At the r2SCAN+SOC level, Nb11Mo (Immm) shows a DOS within ~0.4 eV of EF of 1.289 states/eV per atom.

According to PBEsol, V8Zn (I4/mmm) (+1% uniaxial strain along [100]) (remark: doubtful: the average over energy may be far from the value at the Fermi level itself, and can even change the other way) has a DOS within ~0.2 eV of EF of 1.200 states/eV per atom.

According to HSE06, cubic Ta4CoRh (F-43m) (remark: not the ground state; doubtful) has a DOS within ~0.2 eV of EF of 0.371 states/eV per atom, a Hill shear modulus of 72.76 GPa, an E_VRH of 192.4 GPa, an elastic stiffness coefficient c11 of 241.2 GPa, an elastic stiffness coefficient c12 of 149.5 GPa and an elastic stiffness coefficient c44 of 99.16 GPa.

According to HSE06, monoclinic C3H9Br2ITe (C2/c) has a calculated band-gap energy of 3.32 eV.